DFT results

At the rev-vdW-DF2 level, HfPt$_2$Ag in P4/mmm (remark: doubtful: it includes the strain energy of another functional's geometry) shows an E$_{form}$ of -0.8 eV per atom.
According to BEEF-vdW, AgZnAsS$_4$ in I-4 has an E$_{form}$ of -0.3 eV per atom.